Simulation summary

- Ga2SnBi2 (No. 139), In_Sn, 1 in 5: DFT (PBEsol) substitution energy 0.1 eV
- RbAgF2(10-10) (No. 166), 7.1 Å film: hybrid DFT (HSE06) electron affinity 2.7 eV
- Zr3TaSe8, free-standing 2D crystal: mBEEF work function 5.3 eV
- NH4At (P-43m), P substituting for N, 1 in 8: DD-RSH-CAM calculated widest gap near the Fermi level 4.488 eV, calculated gap between filled and empty levels 4.488 eV